Computed values

At the rev-vdW-DF2 level, Mo in place of one Ti atom 2.2 Å below the TiN(100) surface shows a distance from Mo to the nearest Ti of 2.88 Å.